Calculated properties

crystal; symmetry; system; functional; remark; density of states N(E) averaged over approximately EF ± 0.4 eV [states/eV per atom]
Mo₂Ta₂S₇Te; No. 8; point defect As_{S} (site 1 of 7), 14.3% As-doped; DFT-LDA; -; 0.497
Pd₃Cu₃In₂ intermetallic; No. 25; -; DFT (r2SCAN); -; 0.316
Zr₂S₃Se; No. 156; point defect Va_{S}[0] (site 2 of 3), 24-atom supercell; GFN1-xTB (tight binding); doubtful: it relaxed to a cell whose proportions differ from the given one's by over 8%; 0.619
NbSe₂ (niobium diselenide); No. 194; point defect Nbᵢ[0], 36-atom supercell; GFN1-xTB (tight binding); -; 1.000